Within r²SCAN, a (100) slab of ScAgGa (Immm) (slab thickness = 6.7 Å) is found to have a mean nearest-neighbor separation of 2.702 Å, a separation of the film's two opposite outermost atomic planes of 4.774 Å and a minimum distance between any two atoms of 2.539 Å.

Within r²SCAN, a (010) slab of Zr2IrP (P21/m) (slab thickness = 7.6 Å) is found to have a mean nearest-neighbor separation of 2.573 Å, a separation of the film's two opposite outermost atomic planes of 5.783 Å and a minimum distance between any two atoms of 2.476 Å.

A (100) slab of CsK2OsO4 (I-4m2) (slab thickness = 16.0 Å) was studied in r²SCAN, where its mean nearest-neighbor separation equals 2.191 Å, its separation of the film's two opposite outermost atomic planes equals 14.67 Å and its minimum distance between any two atoms equals 1.794 Å.

Within GGA-PBEsol, a (100) surface slab of CaScSe2 (thickness ≈ 8 Å, indexed as {110} in the underlying cubic cell, Mg substituted for the outermost Ca) is found to have a mean nearest-neighbor separation of 2.596 Å, a thickness excluding van der Waals radii of 6.478 Å and a distance from a substituted site to the nearest host atom in the film of 2.529 Å.

A (001) slab of ZnAs2 (P43212) (slab thickness = 4.8 Å) was studied in HSE06, where its mean nearest-neighbor separation equals 2.416 Å, its separation of the film's two opposite outermost atomic planes equals 3.088 Å and its minimum distance between any two atoms equals 2.405 Å.

Within r²SCAN, a (001) slab of LaPdGe2 (Cmcm) (slab thickness = 8.8 Å) is found to have a mean nearest-neighbor separation of 2.665 Å, a separation of the film's two opposite outermost atomic planes of 6.804 Å and a minimum distance between any two atoms of 2.442 Å.

A (110) slab of HgSb2 (I41/amd) (slab thickness = 8.2 Å) was studied in r²SCAN, where its mean nearest-neighbor separation equals 2.820 Å, its separation of the film's two opposite outermost atomic planes equals 7.910 Å and its minimum distance between any two atoms equals 2.816 Å.

Within r²SCAN, a (100) slab of LaCu2 (I41/amd) (slab thickness = 11.9 Å) is found to have a mean nearest-neighbor separation of 2.618 Å, a separation of the film's two opposite outermost atomic planes of 9.952 Å and a minimum distance between any two atoms of 2.394 Å.

The (110) surface of TaNb2W3 (P4/mmm) (9.1 Å film) was studied in r²SCAN, where its mean nearest-neighbor separation equals 2.735 Å, its separation of the film's two opposite outermost atomic planes equals 6.827 Å and its minimum distance between any two atoms equals 2.709 Å.

Within r²SCAN, a (11-20) slab of BaMg2Ag4Zn (R-3m) (slab thickness = 11.5 Å) is found to have a mean nearest-neighbor separation of 2.786 Å, a separation of the film's two opposite outermost atomic planes of 9.756 Å and a minimum distance between any two atoms of 2.554 Å.

The (100) surface of YMoN3 (Ama2) (11.2 Å film) was studied in HSE06, where its mean nearest-neighbor separation equals 1.908 Å, its separation of the film's two opposite outermost atomic planes equals 9.528 Å and its minimum distance between any two atoms equals 1.716 Å.

The (110) surface of FeCoPt (I4mm) (7.6 Å film) was studied in GGA-PBEsol, where its mean nearest-neighbor separation equals 2.416 Å, its separation of the film's two opposite outermost atomic planes equals 5.699 Å and its minimum distance between any two atoms equals 2.294 Å.

Within r²SCAN, a (110) slab of YScAgCu (P4mm) (slab thickness = 11.9 Å) is found to have a mean nearest-neighbor separation of 2.787 Å, a separation of the film's two opposite outermost atomic planes of 9.847 Å and a minimum distance between any two atoms of 2.640 Å.

The (100) surface of LaZnRhGe2 (I-4m2) (4.2 Å film) was studied in r²SCAN, where its mean nearest-neighbor separation equals 2.537 Å, its separation of the film's two opposite outermost atomic planes equals 3.114 Å and its minimum distance between any two atoms equals 2.421 Å.

Within r²SCAN, the (10-10) surface of RuAl6Si2 (P-62m) (11.7 Å film) is found to have a mean nearest-neighbor separation of 2.501 Å, a separation of the film's two opposite outermost atomic planes of 9.854 Å and a minimum distance between any two atoms of 2.432 Å.

Within r²SCAN, a (110) slab of V5Pd7 (C2/m) (slab thickness = 10.3 Å) is found to have a mean nearest-neighbor separation of 2.492 Å, a separation of the film's two opposite outermost atomic planes of 9.361 Å and a minimum distance between any two atoms of 2.311 Å.

Within GGA-PBEsol, a (010) slab of ordered MgS0.5Se0.5 (Pmmn) (slab thickness = 16.0 Å) is found to have a mean nearest-neighbor separation of 2.601 Å, a separation of the film's two opposite outermost atomic planes of 13.64 Å and a minimum distance between any two atoms of 2.520 Å.

The (100) surface of Mg3IrCu (Cmcm) (8.9 Å film) was studied in r²SCAN, where its mean nearest-neighbor separation equals 2.594 Å, its separation of the film's two opposite outermost atomic planes equals 7.503 Å and its minimum distance between any two atoms equals 2.539 Å.

A (100) slab of BaCrO4 (I41/amd) (slab thickness = 7.8 Å) was studied in HSE06, where its mean nearest-neighbor separation equals 1.807 Å, its separation of the film's two opposite outermost atomic planes equals 6.468 Å and its minimum distance between any two atoms equals 1.602 Å.

A (100) slab of ZrRuAl (Cmcm) (slab thickness = 6.1 Å) was studied in r²SCAN, where its mean nearest-neighbor separation equals 2.583 Å, its separation of the film's two opposite outermost atomic planes equals 3.977 Å and its minimum distance between any two atoms equals 2.508 Å.

Within r²SCAN, a (010) slab of Y2IrNi (P21/m) (slab thickness = 6.1 Å) is found to have a mean nearest-neighbor separation of 2.639 Å, a separation of the film's two opposite outermost atomic planes of 3.995 Å and a minimum distance between any two atoms of 2.423 Å.

The (110) surface of PtO2 (Pa-3) (10.4 Å film) was studied in r²SCAN, where its mean nearest-neighbor separation equals 1.974 Å, its separation of the film's two opposite outermost atomic planes equals 10.05 Å and its minimum distance between any two atoms equals 1.855 Å.

A (110) slab of Sc3Ir2Cu (P4/mmm) (slab thickness = 8.9 Å) was studied in r²SCAN, where its mean nearest-neighbor separation equals 2.686 Å, its separation of the film's two opposite outermost atomic planes equals 6.982 Å and its minimum distance between any two atoms equals 2.632 Å.

Within HSE06, a (11-20) slab of Mg2Cd3SeTe4 (R3m) (slab thickness = 6.8 Å) is found to have a mean nearest-neighbor separation of 2.702 Å, a separation of the film's two opposite outermost atomic planes of 5.053 Å and a minimum distance between any two atoms of 2.500 Å.